H_i in a-In-Mg-O (In:Mg = 5:1); r²SCAN + transition-state theory (remark: a learned potential made the glass; the activation energy is too high, to judge by measurements on In-Ga-Zn oxides); standard deviation over samples of the activation energy of the defect's diffusivity (charge +1, 100 to 400 °C) 0.28 eV
interstitial H in a non-crystalline In-Ga-Zn mixed oxide (In:Ga:Zn = 4:1:1 by moles of metal); HSE06 + transition-state theory with r²SCAN prefactors (remark: a learned potential made the glass; the activation energy is too high, to judge by measurements); standard deviation over samples of the activation energy of the defect's diffusivity (charge +1, 100 to 400 °C) 0.25 eV